HSE06+BSE predicts that Ba2H3I (space group #164) has an index of refraction at 589 nm (excitons included) of 2.337.

Experimentally, MgGeO3 (phase not stated) has a refractive index of 1.759 (at 589 nm, greatest principal value). HSE06+BSE gives CaIrO3-type MgGeO3 an index of refraction at 589 nm (excitons included) of 1.979.

HSE06+BSE gives LiGaSSe (space group #24) an index of refraction at 589 nm (excitons included) of 2.572.

HSE06+BSE gives SrHOBr (space group #186) an index of refraction at 589 nm (excitons included) of 1.867.

G0W0+BSE gives ilmenite-type ZnGeO3 (space group R-3) an index of refraction at 589 nm (excitons included) of 1.941.

HSE06+BSE gives ordered MgS0.5Se0.5 (space group #156) an index of refraction at 589 nm (excitons included) of 2.321.

In experiments on ZrO2 (tetragonal, P42/nmc), the refractive index is 2.05 (film, visible region, approximate). HSE06+BSE gives tetragonal ZrO2 (remark: doubtful: differences from other cells or methods may come from unequal k-meshes, smearings or other settings) an index of refraction at 589 nm (excitons included) of 2.244.

HSE06+BSE gives LiLaOS (space group #129) an index of refraction at 589 nm (excitons included) of 2.394.

In the lab, unstrained AlN (wurtzite, P63mc) shows a refractive index of 2.15 (300 K, infrared). HSE06+BSE gives AlN (under +4.5% shear between [1-100] and [11-20]) an index of refraction at 589 nm (excitons included) of 2.213.

HSE06+BSE predicts that ordered Mg0.75Cd0.25O (space group #12) (in the Mg3ZnO4 lattice) has an index of refraction at 589 nm (excitons included) of 1.891.

HSE06+BSE gives GeHfO4 (space group #65) an index of refraction at 589 nm (excitons included) of 2.076.

HSE06+BSE gives B2NAs (space group #122) an index of refraction at 589 nm (excitons included) of 2.915.